First-principles data

Crystal & Space group & Functional & Remark & Magnetic moment [μB/atom] \\
\hline
Li$_{2}$CdO$_{2}$ & P$\bar{3}$m1 & r2SCAN meta-GGA & - & 0.0 \\
TiNb$_{4}$In & Cmmm & r2SCAN meta-GGA & the magnetic order is undecided & 0.0 \\
sudovikovite (platinum(IV) selenide) & - & optB88-vdW & - & 0.0 \\
CaPb3Te4 & Cmmm & r2SCAN+rVV10 & - & 0.0 \\
MgIn2GeN4 & I-42m & r2SCAN meta-GGA & - & 0.0 \\
rhombohedral K$_{2}$Sn$_{2}$O$_{3}$ & - & r2SCAN meta-GGA & - & 0.0 \\
Ca$_{3}$Zr$_{2}$O$_{7}$ & Cmc2$_{1}$ & r2SCAN meta-GGA & - & 0.0 \\
KIn5S8 & C2/m & r2SCAN meta-GGA & - & 0.0 \\
pyrochlore lutetium stannate & - & r2SCAN+rVV10 & - & 0.0 \\
TiCuAl & Amm2 & r2SCAN meta-GGA & - & 0.4 \\
MgGa(HPO$_{4}$)(PO$_{4}$)·2H$_{2}$O & P2$_{1}$ & r2SCAN+rVV10 & - & 0.0 \\
V2RhC & P63/mmc & r2SCAN meta-GGA & - & 0.0 \\
Mg$_{4}$Hg$_{3}$Ga & P4/mmm & r2SCAN meta-GGA & - & 0.0 \\
Sc4InN3 & P63/mmc & r2SCAN meta-GGA & - & 0.0 \\
In$_{2}$Se$_{5}$ & Cc & r2SCAN+rVV10 & - & 0.0 \\
NaScSi$_{2}$O$_{6}$ pyroxene & - & r2SCAN meta-GGA & - & 0.0 \\
SrAg$_{3}$As$_{2}$ & C2/m & r2SCAN+rVV10 & - & 0.0 \\
BaCuAs$_{2}$ & Cmcm & r2SCAN+rVV10 & - & 0.0 \\
Pb$_{31}$GeSe$_{32}$ & R3m & r2SCAN+rVV10 & - & 0.0 \\
weberite-type Sm$_{3}$NbO$_{7}$ & Cmcm & r2SCAN meta-GGA & 4f moments left out & 0.0 \\
La$_{3}$SiBr$_{3}$ & I4$_{1}$32 & r2SCAN+rVV10 & - & 0.0 \\
Zr8TaV15O56 & R3 & r2SCAN meta-GGA & - & 0.0 \\
CdAlBiTe & Pmn2$_{1}$ & r2SCAN meta-GGA & - & 0.0 \\
Cu$_{8}$Ti$_{15}$TaO$_{40}$ & P1 & HSE06 hybrid DFT & the magnetic order is undecided & 0.1 \\